DFT results

compound & symmetry & theory & reflectivity for light of wavelength 450 nm [%] & reflectivity for light of wavelength 550 nm [%] & reflectivity for light of wavelength 633 nm [%] & reflectivity for light of wavelength 650 nm [%] \\
\hline
ordered Hf1.5Zr1.5In & Pmmm & r²SCAN & 54 & 55 & 61 & 61 \\
NdPdP & P6_3/mmc & r²SCAN & 34 & 46 & 49 & 49 \\
Y2Pt9Ge & P4/mmm & r²SCAN & 61 & 55 & 54 & 54 \\
cubic ZrC & - & r²SCAN & 39 & 43 & 46 & 46 \\
La4RuPd3 & Pmm2 & r²SCAN & 47 & 52 & 53 & 53 \\
La2MgGa & Cmcm & r²SCAN & 62 & 63 & 61 & 60 \\
Y4Ni3Pt & Pm & r²SCAN & 55 & 57 & 57 & 57 \\
LaPdGe & P-6m2 & r²SCAN & 38 & 36 & 45 & 48 \\
Er3Cu4Sn4 & Immm & r²SCAN & 49 & 47 & 48 & 49 \\
BaAg & Pm-3m & r²SCAN & 51 & 35 & 22 & 22 \\
TiGeSe & P4/nmm & r²SCAN & 51 & 50 & 51 & 50 \\
AuAsSe & P1 & r²SCAN & 40 & 45 & 48 & 49 \\